When the (100) face of CaScSe2 (P4/nmm, #129) (t_film = 7.9 Å) is calculated with vdW-DF3-opt2, the work function Φ is 3.2 eV. When a neutral Rh antisite on the Si site (Rh_Si) in MgRhSi2 (Cmcm, #63) (32-atom cell, chemical potentials of the pure elements) is calculated with DFT-r2SCAN, the E_f is 0.0 eV.